Simulation summary

crystal & symmetry & theory & bulk elastic modulus [GPa] \\
\hline
niobium gallium antimonide Nb4GaSb2 & I4/mcm & PET-OMat-S (machine-learned potential) & 121 \\
Pd5CuGa6 intermetallic & Cmmm & PET-OMat-S (machine-learned potential) & 122 \\
Sc3RuGa2Zn3 intermetallic & P-62m & r2SCAN & 96 \\
Pd3Ag4 intermetallic & Immm & PBEsol & 152 \\
rubidium lithium telluride RbLiTe & P4/nmm & HSE06 & 19 \\
InPd2SbBi & C2/m & r2SCAN & 90 \\
Mn5Cr3Co4Ge4 & P-43m & MACE-MPA-0 (machine-learned potential) & 153 \\
GaAl2InAs2Sb2 & Cm & r2SCAN & 59 \\
Sb2S2Te & R3m & PBEsol+D3(BJ)-ATM & 52 \\
NbIr2Rh & P4/mmm & HSE06 & 334 \\
VCr3Pt12 intermetallic & Im-3m & LDA & 289 \\
barium ruthenium oxide BaRu2O6 & P-31m & PBEsol & 97 \\
Y2IrGe & P21/m & PBEsol & 98 \\
In3Al3P2As3Sb & Pmm2 & PET-OMAD-S (machine-learned potential) & 61 \\
In4TaNb3O16 & C2 & MACE-MPA-0 (machine-learned potential) & 148 \\
GaIn5P4Sb2 & Cm & MACE-MPA-0 (machine-learned potential) & 55 \\
Ir2Rh3Pt2 intermetallic & C2/m & PBEsol & 320 \\
zirconium niobium tungsten nitride ZrNb2WN4 & P3m1 & PET-OMAD-S (machine-learned potential) & 290 \\
LaBaNO & Pmc21 & HISS+SOC & 50 \\
Fe3CoNi12 intermetallic & Amm2 & EAM (force field) & 166 \\
Au7Ag2In2 intermetallic & C2/m & PBEsol & 117 \\
Sn3Si2GeN8 & Cm & PBEsol & 215 \\
Y2IrSi & Amm2 & PBEsol & 102 \\
Au6AgSn8 intermetallic & R-3 & PET-OMat-S (machine-learned potential) & 62 \\